DFT results

The Feᵢ defect in Si-I (charge state 0, 2 unpaired spins, defect concentration 1e20 cm⁻³) was studied in r2SCAN + T-matrix and Boltzmann transport (remark: this method missed its lab check; leaves out scattering by the defect's spin or reorientation), where its relative lowering of the 300 K lattice thermal conductivity equals 45 % and its 1/κ_defective − 1/κ_pristine at 300 K equals 4.9 m K/kW.
The Fe_Si defect in 3C-SiC (F4̄3m) (charge state 0, 1×10²⁰ defects per cm³) was studied in HSE06 (partly with r2SCAN force constants) + T-matrix and Boltzmann transport (remark: the same calculation in r2SCAN missed its lab check; may not be converged in the phonon mesh; from a small supercell, whose images affect the defect strongly), where its relative lowering of the 300 K lattice thermal conductivity equals 44 % and its 1/κ_defective − 1/κ_pristine at 300 K equals 1.4 m K/kW.
Within r2SCAN + T-matrix and Boltzmann transport, the O_Ge defect in diamond-cubic Ge (1E20 defects/cm3 of charge -2, O shifted off its lattice site (interstitial-like, adjacent vacancy), phonon scattering by carriers not included) (remark: this method missed its lab check on dopants that give free carriers; rough, as its electronic state depends on the k-points; rough, as an atom is too loosely held to be harmonic; sensitive to a small gap between the defect's levels) is found to have a relative lowering of the 300 K lattice thermal conductivity of 62 % and a 1/κ_defective − 1/κ_pristine at 300 K of 27 m K/kW.
The Sc_Ga defect in ZB GaAs (charge state 0, 1×10²⁰ defects per cm³) was studied in HSE06 (partly with r2SCAN force constants) + T-matrix and Boltzmann transport (remark: the same calculation in r2SCAN missed its lab check; from a small supercell, whose images affect the defect strongly), where its relative lowering of the 300 K lattice thermal conductivity equals 40 % and its 1/κ_defective − 1/κ_pristine at 300 K equals 15 m K/kW.